DFT results

| Compound | Case | Functional | Remark | Nearest-neighbour distance from W [Å] |
|---|---|---|---|---|
| W interstitial in a-GeSe | charge state 0, averaged over the lowest-energy site in each cell | DFT (r2SCAN) | this method missed its lab check; a learned potential made the glass | 2.48 |
| W interstitial in a-Si2N2O | charge state +1, averaged over the lowest-energy site in each cell | DFT (r2SCAN) | this method missed its lab check; a learned potential made the glass; the guest binds to a flaw of the glass in some cells | 1.93 |
| W-atom interstitial in amorphous SiCN:H film material with hydrogen concentration of 39 at.% | charge state +3, averaged over the lowest-energy site in each cell | DFT (r2SCAN) | this method missed its lab check; the glass is a bond-switching model | 1.75 |